Relaxed structures from a DFT study of Mn substituting for Co at the Σ9 (221)[1-10] symmetric tilt grain boundary in fluorite CoSi2

They can include metastable forms and reference structures, such as a clean host or a free molecule. Learned potentials proposed many of the starting structures, and made any amorphous part.

A periodic cell (Co83MnSi168, net moment 1.8 μB), relaxed in r2SCAN with the first 42 atoms held:
252
Lattice="11.276 0 0 0 11.276 0 0 0 24.9794" pbc="T T T"
Si 0.94 6.16 0.242
Si 4.698 6.16 0.242
Si 8.457 6.16 0.242
Co 2.819 4.987 0.597
Co 6.578 4.987 0.597
Co 10.336 4.987 0.597
Si 0.94 3.656 0.816
Si 4.698 3.656 0.816
Si 8.457 3.656 0.816
Si 2.819 9.243 1.074
Si 6.578 9.243 1.074
Si 10.336 9.243 1.074
Co 0.94 8.095 1.354
Co 4.698 8.095 1.354
Co 8.457 8.095 1.354
Si 2.819 6.859 1.876
Si 6.578 6.859 1.876
Si 10.336 6.859 1.876
Si 0.94 1.265 1.994
Si 4.698 1.265 1.994
Si 8.457 1.265 1.994
Si 0.94 6.903 22.986
Si 4.698 6.903 22.986
Si 8.457 6.903 22.986
Si 2.819 1.221 23.104
Si 6.578 1.221 23.104
Si 10.336 1.221 23.104
Co 0.94 2.457 23.626
Co 4.698 2.457 23.626
Co 8.457 2.457 23.626
Si 2.819 3.605 23.905
Si 6.578 3.605 23.905
Si 10.336 3.605 23.905
Si 0.94 9.294 24.164
Si 4.698 9.294 24.164
Si 8.457 9.294 24.164
Co 2.819 10.625 24.382
Co 6.578 10.625 24.382
Co 10.336 10.625 24.382
Si 0.94 0.522 24.738
Si 4.698 0.522 24.738
Si 8.457 0.522 24.738
Co 2.82 0.003 2.122
Co 6.579 0.003 2.102
Co 10.337 0.003 2.103
Si 2.82 4.382 2.738
Si 6.581 4.386 2.747
Si 10.335 4.387 2.747
Si 0.94 9.982 2.715
Si 4.7 9.982 2.715
Si 8.458 9.98 2.719
Co 0.938 3.138 3.105
Co 4.702 3.138 3.105
Co 8.458 3.137 3.109
Si 2.82 1.88 3.571
Si 6.582 1.87 3.573
Si 10.336 1.87 3.573
Si 0.943 7.505 3.612
Si 4.698 7.505 3.613
Si 8.458 7.5 3.616
Co 2.82 6.263 4.061
Co 6.574 6.27 4.075
Co 10.342 6.271 4.075
Si 2.822 10.672 4.414
Si 6.583 10.664 4.408
Si 10.336 10.664 4.408
Si 0.94 5.006 4.501
Si 4.702 5.006 4.501
Si 8.459 5.011 4.491
Co 0.943 9.42 4.884
Co 4.702 9.42 4.883
Co 8.46 9.414 4.894
Si 0.926 2.532 5.33
Si 4.72 2.532 5.33
Si 8.461 2.531 5.354
Si 2.823 8.153 5.368
Si 6.582 8.155 5.389
Si 10.34 8.155 5.39
Co 2.824 1.288 5.775
Co 6.587 1.258 5.768
Co 10.338 1.258 5.769
Si 8.463 0.002 6.231
Si 2.823 5.647 6.239
Si 0.927 11.273 6.216
Si 4.723 11.273 6.215
Si 6.573 5.648 6.271
Si 10.35 5.648 6.271
Co 0.954 4.371 6.734
Co 4.694 4.37 6.734
Co 8.462 4.4 6.711
Si 6.605 3.127 7.111
Si 10.321 3.127 7.111
Si 2.824 3.159 7.07
Si 0.945 8.789 7.094
Si 4.706 8.788 7.094
Si 8.463 8.767 7.111
Co 2.826 7.491 7.578
Co 6.564 7.524 7.614
Co 10.365 7.525 7.615
Si 2.828 0.638 7.878
Si 6.602 0.635 7.989
Si 10.329 0.636 7.99
Si 8.465 6.286 8.047
Si 0.952 6.259 8.071
Si 4.701 6.259 8.071
Co 8.466 10.656 8.439
Co 0.982 10.677 8.452
Co 4.675 10.676 8.451
Si 2.829 9.332 8.806
Si 0.953 3.784 8.9
Si 4.701 3.783 8.9
Si 8.464 3.789 8.903
Si 6.588 9.426 8.887
Si 10.345 9.427 8.887
Co 6.58 2.547 9.373
Co 10.352 2.548 9.372
Si 0.866 1.329 9.713
Si 4.792 1.327 9.714
Si 8.466 1.291 9.75
Si 6.549 6.922 9.783
Si 10.383 6.922 9.784
Si 2.828 6.964 9.764
Mn 2.828 0.101 10.137
Co 8.465 5.671 10.302
Si 2.828 4.007 10.378
Co 1.066 5.6 10.399
Co 4.588 5.6 10.397
Si 6.579 4.441 10.494
Si 10.351 4.442 10.493
Si 0.864 10.028 10.647
Si 4.794 10.028 10.647
Si 8.467 10.04 10.641
Co 2.83 8.917 11.107
Co 6.579 8.795 11.175
Co 10.356 8.796 11.175
Si 8.468 7.647 11.417
Si 0.991 7.651 11.429
Si 4.669 7.651 11.428
Si 6.593 2.004 11.697
Si 10.339 2.005 11.697
Co 1.011 0.713 11.837
Co 4.646 0.711 11.838
Si 2.829 2.167 11.827
Co 8.466 0.655 11.895
Si 6.557 10.791 12.252
Si 10.377 10.791 12.251
Si 2.828 10.758 12.444
Si 2.833 5.071 12.6
Si 6.571 5.062 12.758
Si 10.373 5.063 12.757
Co 8.471 6.234 13.069
Co 0.978 6.251 13.082
Co 4.688 6.25 13.081
Si 2.832 7.604 13.315
Si 6.588 7.561 13.309
Si 10.351 7.561 13.309
Si 0.961 2.023 13.589
Si 4.702 2.023 13.589
Si 8.47 2.006 13.593
Co 6.585 3.146 13.882
Co 10.354 3.146 13.881
Co 2.831 3.203 13.934
Si 0.95 4.403 14.394
Si 4.711 4.403 14.393
Si 8.469 4.383 14.376
Si 6.588 9.981 14.462
Si 10.35 9.981 14.461
Si 2.831 9.954 14.574
Co 0.976 11.24 14.554
Co 4.685 11.24 14.556
Co 8.468 11.243 14.614
Si 2.83 1.281 15.231
Si 6.579 1.254 15.216
Si 10.357 1.255 15.215
Si 0.951 6.858 15.242
Si 4.712 6.857 15.24
Si 8.47 6.864 15.221
Co 2.831 8.091 15.63
Co 6.591 8.114 15.589
Co 10.346 8.115 15.589
Si 6.589 3.757 16.125
Si 10.347 3.758 16.125
Si 0.935 9.372 16.073
Si 4.724 9.371 16.073
Si 8.467 9.379 16.063
Si 2.83 3.777 16.16
Co 0.939 4.996 16.594
Co 4.719 4.996 16.593
Co 8.467 4.994 16.568
Si 0.95 0.589 16.902
Si 4.707 0.589 16.903
Si 8.466 0.591 16.907
Si 2.828 6.246 17.014
Si 6.593 6.26 16.998
Si 10.339 6.261 16.998
Co 2.827 1.836 17.392
Co 6.582 1.836 17.381
Co 10.348 1.836 17.38
Si 6.589 8.731 17.842
Si 10.341 8.731 17.843
Si 0.946 3.099 17.891
Si 4.706 3.099 17.891
Si 8.464 3.101 17.88
Si 2.827 8.729 17.862
Co 0.945 9.999 18.251
Co 4.706 9.998 18.251
Co 8.463 9.997 18.253
Si 2.825 11.247 18.723
Si 6.585 11.249 18.72
Si 10.341 11.249 18.719
Si 0.943 5.636 18.778
Si 4.707 5.636 18.778
Si 8.464 5.63 18.76
Co 2.825 6.881 19.231
Co 6.586 6.887 19.221
Co 10.339 6.887 19.221
Si 2.824 2.503 19.602
Si 6.583 2.501 19.594
Si 10.34 2.501 19.593
Si 0.942 8.152 19.629
Si 4.704 8.152 19.629
Si 8.461 8.152 19.63
Co 0.942 3.762 20.101
Co 4.704 3.762 20.101
Co 8.461 3.762 20.095
Si 0.942 10.631 20.476
Si 4.702 10.631 20.476
Si 8.46 10.632 20.477
Si 2.822 5.011 20.576
Si 6.582 5.015 20.572
Si 10.337 5.015 20.572
Co 2.821 0.617 20.911
Co 6.58 0.619 20.91
Co 10.338 0.619 20.909
Si 0.941 1.85 21.369
Si 4.7 1.85 21.369
Si 8.458 1.851 21.366
Si 2.821 7.506 21.41
Si 6.581 7.505 21.407
Si 10.338 7.505 21.407
Co 0.94 8.771 21.871
Co 4.7 8.771 21.871
Co 8.458 8.772 21.872
Si 2.819 10.014 22.236
Si 6.578 10.015 22.236
Si 10.337 10.015 22.236
Si 0.94 4.342 22.265
Si 4.701 4.343 22.265
Si 8.459 4.341 22.263
Co 2.82 5.639 22.872
Co 6.579 5.64 22.874
Co 10.337 5.64 22.874

A periodic cell (Co83MnSi168, net moment 1.8 μB), relaxed in r2SCAN with the first 42 atoms held:
252
Lattice="11.276 0 0 0 11.276 0 0 0 24.9794" pbc="T T T"
Si 0.94 6.16 0.242
Si 4.698 6.16 0.242
Si 8.457 6.16 0.242
Co 2.819 4.987 0.597
Co 6.578 4.987 0.597
Co 10.336 4.987 0.597
Si 0.94 3.656 0.816
Si 4.698 3.656 0.816
Si 8.457 3.656 0.816
Si 2.819 9.243 1.074
Si 6.578 9.243 1.074
Si 10.336 9.243 1.074
Co 0.94 8.095 1.354
Co 4.698 8.095 1.354
Co 8.457 8.095 1.354
Si 2.819 6.859 1.876
Si 6.578 6.859 1.876
Si 10.336 6.859 1.876
Si 0.94 1.265 1.994
Si 4.698 1.265 1.994
Si 8.457 1.265 1.994
Si 0.94 6.903 22.986
Si 4.698 6.903 22.986
Si 8.457 6.903 22.986
Si 2.819 1.221 23.104
Si 6.578 1.221 23.104
Si 10.336 1.221 23.104
Co 0.94 2.457 23.626
Co 4.698 2.457 23.626
Co 8.457 2.457 23.626
Si 2.819 3.605 23.905
Si 6.578 3.605 23.905
Si 10.336 3.605 23.905
Si 0.94 9.294 24.164
Si 4.698 9.294 24.164
Si 8.457 9.294 24.164
Co 2.819 10.625 24.382
Co 6.578 10.625 24.382
Co 10.336 10.625 24.382
Si 0.94 0.522 24.738
Si 4.698 0.522 24.738
Si 8.457 0.522 24.738
Co 2.82 0.002 2.103
Co 6.579 0.001 2.106
Co 10.338 0.002 2.103
Si 2.818 4.383 2.748
Si 6.578 4.383 2.748
Si 10.337 4.383 2.748
Si 0.94 9.982 2.715
Si 4.699 9.982 2.716
Si 8.459 9.982 2.716
Co 0.94 3.136 3.113
Co 4.699 3.135 3.108
Co 8.458 3.135 3.109
Si 2.82 1.871 3.572
Si 6.579 1.87 3.573
Si 10.338 1.871 3.572
Si 0.941 7.498 3.613
Si 4.698 7.497 3.614
Si 8.459 7.497 3.614
Co 2.819 6.265 4.074
Co 6.579 6.266 4.071
Co 10.339 6.264 4.073
Si 2.821 10.66 4.409
Si 6.581 10.658 4.412
Si 10.34 10.66 4.409
Si 0.941 5.001 4.507
Si 4.7 5.003 4.496
Si 8.459 5.003 4.496
Co 0.943 9.41 4.88
Co 4.699 9.409 4.883
Co 8.464 9.409 4.883
Si 0.945 2.525 5.36
Si 4.703 2.522 5.354
Si 8.462 2.522 5.354
Si 2.821 8.149 5.386
Si 10.343 8.149 5.386
Si 6.582 8.153 5.381
Co 2.825 1.256 5.759
Co 6.583 1.255 5.762
Co 10.342 1.256 5.759
Si 0.946 0.001 6.215
Si 4.704 0.002 6.218
Si 8.464 0.002 6.218
Si 2.824 5.632 6.27
Si 6.584 5.635 6.266
Si 10.344 5.632 6.269
Co 0.946 4.376 6.739
Co 4.705 4.378 6.717
Co 8.463 4.378 6.717
Si 2.829 3.109 7.129
Si 6.585 3.111 7.124
Si 10.341 3.108 7.129
Si 0.948 8.764 7.097
Si 4.704 8.761 7.099
Si 8.468 8.761 7.099
Co 2.821 7.502 7.605
Co 6.586 7.508 7.595
Co 10.351 7.501 7.605
Si 2.832 0.626 7.979
Si 6.589 0.633 7.986
Si 10.346 0.626 7.979
Si 0.949 6.242 8.101
Si 4.709 6.255 8.064
Si 8.465 6.255 8.065
Co 0.952 10.648 8.41
Co 4.712 10.644 8.414
Co 8.467 10.643 8.414
Si 0.95 3.761 8.929
Si 4.722 3.761 8.898
Si 8.456 3.761 8.898
Si 2.831 9.417 8.871
Si 6.59 9.414 8.875
Si 10.348 9.417 8.871
Co 2.842 2.482 9.371
Co 6.589 2.502 9.38
Co 10.336 2.482 9.371
Si 4.72 1.245 9.74
Si 8.459 1.245 9.74
Si 0.952 1.253 9.734
Si 2.828 6.937 9.773
Si 6.59 6.946 9.763
Si 10.352 6.937 9.773
Co 4.724 5.649 10.357
Co 8.454 5.648 10.358
Si 2.896 4.344 10.484
Si 10.283 4.343 10.485
Si 6.589 4.378 10.487
Mn 0.951 5.592 10.584
Si 0.954 10.074 10.609
Si 4.721 10.058 10.614
Si 8.463 10.058 10.614
Co 2.841 8.838 11.133
Co 6.593 8.82 11.145
Co 10.344 8.838 11.133
Si 4.711 7.67 11.415
Si 8.474 7.67 11.415
Si 0.955 7.744 11.465
Si 2.837 1.987 11.686
Si 6.591 1.988 11.68
Si 10.347 1.986 11.686
Co 0.953 0.666 11.891
Co 4.713 0.653 11.895
Co 8.47 0.653 11.894
Si 2.829 10.764 12.253
Si 6.592 10.758 12.253
Si 10.354 10.764 12.252
Si 2.804 5.106 12.711
Si 6.597 5.108 12.728
Si 10.389 5.106 12.711
Co 0.958 6.313 13.1
Co 4.706 6.273 13.077
Co 8.485 6.273 13.078
Si 2.848 7.623 13.313
Si 6.594 7.601 13.303
Si 10.341 7.622 13.314
Si 0.957 2.042 13.57
Si 4.711 2.032 13.57
Si 8.478 2.032 13.57
Co 6.594 3.179 13.845
Co 2.835 3.186 13.861
Co 10.354 3.186 13.862
Si 0.955 4.426 14.375
Si 4.715 4.414 14.366
Si 8.472 4.414 14.367
Si 2.838 10.012 14.485
Si 6.593 10.007 14.481
Si 10.348 10.012 14.485
Co 0.954 11.274 14.588
Co 4.715 11.273 14.598
Co 8.469 11.273 14.598
Si 2.833 1.292 15.211
Si 6.592 1.293 15.21
Si 10.35 1.292 15.211
Si 4.714 6.889 15.229
Si 8.471 6.889 15.23
Si 0.954 6.894 15.261
Co 2.838 8.142 15.605
Co 6.592 8.135 15.595
Co 10.345 8.143 15.605
Si 2.832 3.778 16.115
Si 6.592 3.778 16.104
Si 10.351 3.778 16.115
Si 0.953 9.406 16.062
Si 4.715 9.404 16.066
Si 8.466 9.404 16.066
Co 0.953 5.009 16.578
Co 4.71 5.01 16.564
Co 8.471 5.01 16.564
Si 0.951 0.613 16.901
Si 4.711 0.613 16.904
Si 8.467 0.613 16.904
Si 2.834 6.274 16.994
Si 6.59 6.273 16.99
Si 10.346 6.274 16.994
Co 2.83 1.861 17.378
Co 6.588 1.865 17.377
Co 10.347 1.861 17.378
Si 6.587 8.748 17.844
Si 0.949 3.12 17.884
Si 4.707 3.123 17.879
Si 8.467 3.123 17.879
Si 2.83 8.751 17.85
Si 10.345 8.751 17.851
Co 0.948 10.016 18.252
Co 4.708 10.016 18.254
Co 8.464 10.016 18.254
Si 2.827 11.269 18.714
Si 6.585 11.271 18.713
Si 10.343 11.269 18.714
Si 0.948 5.643 18.767
Si 4.706 5.643 18.759
Si 8.465 5.643 18.759
Co 2.826 6.896 19.218
Co 6.585 6.895 19.215
Co 10.343 6.896 19.218
Si 2.825 2.513 19.593
Si 6.583 2.513 19.593
Si 10.342 2.513 19.593
Si 0.946 8.164 19.625
Si 4.705 8.163 19.625
Si 8.462 8.163 19.624
Co 0.945 3.772 20.099
Co 4.704 3.774 20.095
Co 8.462 3.774 20.095
Si 0.943 10.639 20.477
Si 4.702 10.64 20.478
Si 8.46 10.64 20.478
Si 2.823 5.023 20.569
Si 6.582 5.024 20.569
Si 10.34 5.023 20.569
Co 2.822 0.627 20.908
Co 6.58 0.628 20.907
Co 10.339 0.627 20.908
Si 0.942 1.858 21.366
Si 4.7 1.859 21.365
Si 8.459 1.859 21.364
Si 2.822 7.509 21.405
Si 6.58 7.509 21.404
Si 10.338 7.509 21.406
Co 0.941 8.773 21.87
Co 4.7 8.773 21.87
Co 8.458 8.773 21.87
Si 2.82 10.02 22.233
Si 6.578 10.02 22.233
Si 10.337 10.02 22.233
Si 0.941 4.345 22.265
Si 4.7 4.344 22.263
Si 8.459 4.345 22.263
Co 2.82 5.64 22.875
Co 6.578 5.641 22.875
Co 10.337 5.64 22.875

A periodic cell (Co83MnSi168, net moment 1.6 μB), relaxed in r2SCAN with the first 42 atoms held:
252
Lattice="11.276 0 0 0 11.276 0 0 0 24.9794" pbc="T T T"
Si 0.94 6.16 0.242
Si 4.698 6.16 0.242
Si 8.457 6.16 0.242
Co 2.819 4.987 0.597
Co 6.578 4.987 0.597
Co 10.336 4.987 0.597
Si 0.94 3.656 0.816
Si 4.698 3.656 0.816
Si 8.457 3.656 0.816
Si 2.819 9.243 1.074
Si 6.578 9.243 1.074
Si 10.336 9.243 1.074
Co 0.94 8.095 1.354
Co 4.698 8.095 1.354
Co 8.457 8.095 1.354
Si 2.819 6.859 1.876
Si 6.578 6.859 1.876
Si 10.336 6.859 1.876
Si 0.94 1.265 1.994
Si 4.698 1.265 1.994
Si 8.457 1.265 1.994
Si 0.94 6.903 22.986
Si 4.698 6.903 22.986
Si 8.457 6.903 22.986
Si 2.819 1.221 23.104
Si 6.578 1.221 23.104
Si 10.336 1.221 23.104
Co 0.94 2.457 23.626
Co 4.698 2.457 23.626
Co 8.457 2.457 23.626
Si 2.819 3.605 23.905
Si 6.578 3.605 23.905
Si 10.336 3.605 23.905
Si 0.94 9.294 24.164
Si 4.698 9.294 24.164
Si 8.457 9.294 24.164
Co 2.819 10.625 24.382
Co 6.578 10.625 24.382
Co 10.336 10.625 24.382
Si 0.94 0.522 24.738
Si 4.698 0.522 24.738
Si 8.457 0.522 24.738
Co 2.812 0.001 2.105
Co 6.57 0.002 2.104
Co 10.33 0.002 2.103
Si 6.553 4.381 2.748
Si 10.312 4.379 2.747
Si 0.924 9.982 2.72
Si 4.681 9.982 2.721
Si 8.44 9.983 2.716
Si 2.795 4.386 2.75
Co 0.919 3.134 3.11
Co 4.675 3.135 3.112
Co 8.434 3.132 3.112
Si 2.798 1.867 3.578
Si 6.554 1.867 3.577
Si 10.316 1.868 3.574
Si 0.906 7.499 3.616
Si 4.664 7.5 3.616
Si 8.422 7.498 3.614
Co 2.783 6.272 4.078
Co 6.54 6.267 4.071
Co 10.3 6.265 4.068
Si 2.777 10.658 4.416
Si 6.532 10.658 4.412
Si 10.296 10.657 4.411
Si 0.902 5.003 4.492
Si 4.658 5.003 4.498
Si 8.417 5.002 4.494
Co 0.894 9.409 4.889
Co 4.652 9.409 4.89
Co 8.409 9.412 4.882
Si 0.886 2.519 5.355
Si 4.638 2.523 5.359
Si 8.397 2.514 5.357
Si 6.525 8.149 5.39
Si 2.768 8.15 5.404
Si 10.284 8.152 5.381
Co 6.509 1.248 5.767
Co 10.283 1.25 5.762
Co 2.762 1.251 5.769
Si 8.395 0.004 6.215
Si 0.882 11.27 6.237
Si 4.631 11.265 6.247
Si 2.747 5.642 6.273
Si 6.503 5.632 6.264
Si 10.262 5.629 6.26
Co 0.867 4.38 6.712
Co 4.621 4.383 6.722
Co 8.38 4.374 6.716
Si 2.741 3.112 7.124
Si 6.496 3.11 7.122
Si 10.26 3.112 7.117
Si 0.859 8.761 7.109
Si 4.617 8.761 7.108
Si 8.37 8.767 7.098
Co 2.734 7.509 7.63
Co 6.491 7.499 7.606
Co 10.239 7.5 7.589
Si 2.729 0.628 7.997
Si 6.467 0.621 7.992
Si 10.253 0.625 7.986
Si 4.61 6.249 8.082
Si 8.355 6.242 8.059
Si 0.844 6.25 8.06
Co 0.86 10.635 8.444
Co 8.356 10.657 8.409
Co 4.584 10.62 8.459
Si 0.82 3.759 8.893
Si 4.578 3.764 8.904
Si 8.336 3.757 8.899
Si 6.484 9.409 8.882
Si 10.228 9.421 8.855
Si 2.712 9.382 8.97
Co 2.71 2.507 9.37
Co 6.457 2.496 9.361
Co 10.226 2.5 9.357
Si 4.585 1.246 9.75
Si 0.835 1.259 9.744
Si 8.346 1.258 9.739
Si 10.174 6.914 9.741
Si 2.713 6.915 9.793
Si 6.466 6.923 9.774
Co 0.789 5.612 10.354
Co 4.578 5.614 10.4
Co 8.318 5.611 10.393
Si 2.676 4.382 10.489
Si 6.445 4.359 10.487
Si 10.19 4.358 10.499
Si 0.824 10.068 10.642
Si 8.327 10.088 10.612
Si 4.555 10.012 10.663
Co 6.486 8.821 11.135
Co 10.177 8.851 11.094
Si 0.673 7.637 11.28
Si 8.348 7.657 11.389
Mn 2.652 8.687 11.438
Si 4.676 7.616 11.465
Si 6.458 1.972 11.641
Si 10.219 1.985 11.634
Si 2.719 2 11.657
Co 4.553 0.645 11.901
Co 0.782 0.685 11.906
Co 8.309 0.682 11.906
Si 2.635 10.824 12.307
Si 6.423 10.755 12.262
Si 10.161 10.761 12.261
Si 3.068 5.088 12.698
Si 6.847 5.09 12.685
Si 10.611 5.17 12.675
Co 1.213 6.405 12.982
Co 4.947 6.215 13.11
Co 8.673 6.296 13.064
Si 6.736 7.596 13.332
Si 10.481 7.642 13.314
Si 3.097 7.508 13.509
Si 1.073 2.039 13.586
Si 4.816 2.012 13.576
Si 8.611 2.041 13.582
Co 2.945 3.181 13.847
Co 6.71 3.161 13.824
Co 10.489 3.223 13.803
Si 8.598 4.423 14.348
Si 1.098 4.479 14.306
Si 4.842 4.378 14.388
Si 2.981 9.957 14.451
Si 6.734 10.016 14.474
Si 10.502 10.033 14.473
Co 8.609 0.004 14.589
Co 1.107 11.268 14.59
Co 4.839 11.257 14.596
Si 2.953 1.285 15.205
Si 6.707 1.283 15.202
Si 10.478 1.306 15.186
Si 1.1 6.917 15.203
Si 8.605 6.899 15.221
Si 4.865 6.876 15.262
Co 6.729 8.145 15.604
Co 10.49 8.151 15.587
Co 2.987 8.136 15.679
Si 2.936 3.779 16.097
Si 6.705 3.772 16.094
Si 10.466 3.79 16.076
Si 1.098 9.409 16.07
Si 4.852 9.413 16.081
Si 8.607 9.413 16.059
Co 1.058 5.03 16.517
Co 8.578 5.013 16.542
Co 4.819 4.999 16.571
Si 1.051 0.619 16.896
Si 4.806 0.614 16.903
Si 8.57 0.62 16.896
Si 2.937 6.26 17.016
Si 6.7 6.27 16.997
Si 10.451 6.282 16.979
Co 2.921 1.87 17.373
Co 6.683 1.865 17.37
Co 10.443 1.879 17.356
Si 10.436 8.755 17.839
Si 1.037 3.146 17.862
Si 4.797 3.118 17.884
Si 8.555 3.131 17.87
Si 2.915 8.761 17.887
Si 6.678 8.755 17.85
Co 8.554 10.023 18.25
Co 1.027 10.029 18.259
Co 4.797 10.027 18.268
Si 2.906 0 18.71
Si 6.672 0.001 18.712
Si 10.423 0.01 18.705
Si 1.016 5.641 18.735
Si 8.535 5.642 18.745
Si 4.775 5.642 18.764
Co 2.89 6.892 19.232
Co 6.653 6.897 19.217
Co 10.411 6.897 19.207
Si 2.878 2.517 19.589
Si 6.641 2.514 19.588
Si 10.399 2.517 19.579
Si 1.007 8.165 19.623
Si 4.77 8.164 19.627
Si 8.53 8.166 19.62
Co 0.994 3.779 20.086
Co 4.755 3.773 20.097
Co 8.513 3.776 20.088
Si 0.983 10.645 20.482
Si 4.744 10.644 20.488
Si 8.504 10.642 20.476
Si 2.868 5.022 20.573
Si 6.629 5.025 20.567
Si 10.386 5.027 20.562
Co 2.859 0.632 20.906
Co 6.621 0.63 20.907
Co 10.377 0.634 20.904
Si 0.975 1.866 21.361
Si 4.736 1.861 21.365
Si 8.495 1.865 21.362
Si 2.843 7.508 21.413
Si 6.604 7.509 21.405
Si 10.362 7.507 21.4
Co 0.963 8.775 21.869
Co 4.723 8.774 21.872
Co 8.483 8.773 21.867
Si 2.844 10.022 22.232
Si 6.606 10.021 22.232
Si 10.361 10.024 22.23
Si 0.957 4.345 22.258
Si 4.717 4.345 22.264
Si 8.477 4.344 22.259
Co 2.827 5.64 22.882
Co 6.586 5.64 22.875
Co 10.345 5.64 22.872
